transition-state theory on optB88-vdW//r2SCAN+rVV10 (no better than guessing on published processes) run on bare Ru(0001) versus amorphous Si3N4 with 4.3 NH2 and 4.3 NH per nm², initial uptake of tetrakis(dimethylamido)titanium after the inhibitor (dimethylamino)trimethylsilane (100 Pa; a layer with a one-molecule gap in each cell wherever it stays), at 10 Pa precursor (remark: r2SCAN+rVV10 missed its lab check on sticking probabilities; first steps on ideal surfaces, not a film's selectivity; one patch of a glass that a learned potential made; the slab has a lower form; this approach missed its lab check on selectivity; uptake on Ru(0001) may be too high) finished: log10 of the Ru(0001)/Si3N4 uptake rate ratio at 150 °C = 1.1, log10 of the Ru(0001)/Si3N4 uptake rate ratio at 250 °C = 2.4, log10 of the Ru(0001)/Si3N4 uptake rate ratio at 350 °C = 3.3